With ωB97X-D3(BJ), we obtain for gaseous NbOF⁻ (quartet, anion of: fluorooxoniobium) (remark: a ground state's spin is unsure) an interatomic distance d(Nb-O) of 1.738 Å, an interatomic distance d(Nb-F) of 1.996 Å and an angle subtended at Nb by F and O of 134 °.

Calculations on the third intermediate in the aqueous cleavage of the Nb-O bond of NbO(OH)2-ONbO(OH)2 (a cluster model of Nb2O5) by H3PO4 (3 further explicit waters, etchant at 1 mol/L, a path on which the metal first binds the new group; at this point: with the bond whole and a new group other than water on the metal) with B3LYP-D4/C-PCM yield a Nb(central)–O(leaving) bond length of 2.036 Å.

Calculations on gaseous Nb(OH)2 (name: dihydroxoniobium) with ωB97X-D3(BJ) yield a distance from the niobium centre to a ligand oxygen atom of 1.896 Å and a θ(O–Nb–O) of 179 °.

Calculations on the gas-phase protolysis NbF5 + H2O2 → Nb(OOH)F4 + HF with ωB97X-D3(BJ) yield a r(Nb–O) for the bond formed in the first product of 1.97 Å, a first-product Mayer bond order for the newly created Nb–O bond of 1.23, a Nb Hirshfeld charge (first product) of 1.07 e, a H–F internuclear separation for the new bond in the second-listed product of 0.93 Å and a Mayer bond order of the new H-F bond in the second product of 0.97.